Simulation summary

monoclinic ZrO₂, defect pair of a Nb-for-Zr substitution and a H interstitial, charge -1, spin 1/2, about C1 symmetry, nucleus: Nb with 1 H at 1.77 Å and 7 O at 2.08 to 2.34 Å, part of the defect and with the most spin; r2SCAN on HSE06 geometries (remark: transition-metal guests' couplings missed their lab check; much of the isotropic part may be the PAW potential's error; the PAW potential put a test molecule's isotropic part far off; the orbital term is left out, and may be large; in a test radical the isotropic part was over 25% off the all-electron value); A_iso(⁹³Nb): -319 MHz
monoclinic HfO₂ (P2₁/c), defect pair of a Nb-for-Hf substitution and a Si-for-Hf substitution, charge -2, spin 1/2, about C1 symmetry, nucleus: Nb with 7 O at 2.09 to 2.30 Å, part of the defect and with the most spin; DD-PBE0 on HSE06 geometries (remark: transition-metal guests' couplings missed their lab check; may be spin-contaminated; much of the isotropic part may be the PAW potential's error; the PAW potential put a test molecule's isotropic part far off; the orbital term is left out, and may be large); A_iso(⁹³Nb): -500 MHz